potassium iridium sulfide (KIrS₂), thin (11-20)-oriented layer, thickness t ≈ 11 Å (ordered-cell indices), Cs substitution at the outermost K sites / optPBE-vdW / valence band maximum below the vacuum level 2.89 eV
hexagonal O₃Y₂ (P-3m1), (10-11) facet, thickness t = 5.5 Å / HISS / valence band maximum below the vacuum level 4.07 eV
Li2MgZnN2 (R3m), (11-20) surface, 5.2 Å film / r²SCAN+D4 / valence band maximum below the vacuum level 3.77 eV
TaAsO5 (P4/n), (100) surface, 16.6 Å film / PBEsol / valence band maximum below the vacuum level 7.77 eV
Cs2In2As2S, (110) film, about 12 Å thick (on the ordered crystal's own axes), with Rb for the outermost Cs / PBEsol / valence band maximum below the vacuum level 3.58 eV
Al₂AsP (Pca2₁), (100) facet, thickness t = 13.6 Å / mTASK / valence band maximum below the vacuum level 5.79 eV
cesium silver iridium chloride (Cs₂AgIrCl₆) (Fm-3m), (110) facet, thickness t = 7.1 Å / HSE06 / valence band maximum below the vacuum level 6.38 eV
CdHg₄S₂Se₃ (I-4m2), (100) facet, thickness t = 8.5 Å / HSE06 / valence band maximum below the vacuum level 5.93 eV
zinc antimonide (ZnSb₂) (P2₁/c), (100) facet, thickness t = 9.8 Å / PBEsol / valence band maximum below the vacuum level 4.42 eV
Bi₂In₃SbTe₉, isolated sheet / r²SCAN+rVV10+SOC (remark: doubtful) / valence band maximum below the vacuum level 5.35 eV
Ni2PtF8 (C2/m), (110) surface, 10.8 Å film / HSE06 (remark: not the ground state) / valence band maximum below the vacuum level 8.22 eV
Hf₂PtSe₃Te₃, point defect S_Se (site 2 of 3) in a sheet, 1/9 substitution / r2SCAN / valence band maximum below the vacuum level 5.10 eV
gold gallium telluride (AuGaTe₃) (P-1), (010) facet, thickness t = 19.2 Å / PBEsol / valence band maximum below the vacuum level 4.65 eV
AlGa₃SeTe₅ (Cm), (010) facet, thickness t = 6.2 Å / PBEsol / valence band maximum below the vacuum level 5.14 eV
ScTe4, (100) film, about 13 Å thick / HSE12s+SOC (remark: doubtful: this k-mesh is coarse for a metal) / valence band maximum below the vacuum level 5.25 eV
KCuO2 (Cmcm), (100) surface, 6.7 Å film / PBEsol / valence band maximum below the vacuum level 3.85 eV